First-principles data

| Crystal | Space group | Case | Functional | Result |
|---|---|---|---|---|
| InSbS | C2/m | sheet, 2 layers | r2SCAN+D3(BJ) | average nearest-neighbor distance 2.623 Å; out-of-plane distance between the outermost atoms 8.783 Å; avg. interlayer spacing 5.647 Å |
| Ca2Pt3InGa4 | C222 | - | HSE06 | N(E) within ~0.4 eV of EF 0.375 states/eV per atom |
| Cs2K2HgAs2 | R-3m | - | HLE17 | calculated largest energy gap near the Fermi level 1.437 eV; calculated highest occupied to lowest unoccupied eigenvalue gap 1.437 eV |
| U2SbN2(101) surface | I4/mmm | 7.3 Å thick | PBEsol | magnetic moment 0.6 μB/atom |